Formula	Space group	Case	Theory	Remark	WF [eV]
HfNAt	-	oxygen at the nitrogen position (O_N) in a sheet, 1 in 8	r2SCAN	doubtful	3.16
MoSi2-type OsAl2(101)	-	8.9 Å film	HSE12	doubtful	4.38
Ba3Sr2Ca	Cmmm	(100) surface, 13.3 Å film	HSE06	-	2.39
Mg4Pd5Au(101)	P4/mmm	12.6 Å film	r2SCAN	-	3.82